Calculated properties

A nickel dopant on a cobalt site (NiCo) (site 2 of 4) in Ta-Nb-W-Co compound TaNbW₂Co₈ (P3m1) (1 in every 24 substituted) was studied in DFT-HSE06, where its density of states within about 0.4 eV of the Fermi energy equals 0.787 states/eV per atom. Within DFT-r2SCAN, cobalt iron germanide (Co₂FeGe) (Pm3̄m) is found to have a density of states within about 0.4 eV of the Fermi energy of 0.268 states/eV per atom and a largest atomic spin magnetic moment of 3.168 μ_B. Within DFT-PBEsol, a neutral Ca vacancy in Ca2Cu3Ge (P63/mmc) (36-atom cell) is found to have a density of states within about 0.4 eV of the Fermi energy of 0.381 states/eV per atom. Within DFT-PBEsol, titanium nickel boride (Ti₂NiB₂) (P4/mbm) is found to have a density of states within about 0.4 eV of the Fermi energy of 0.609 states/eV per atom.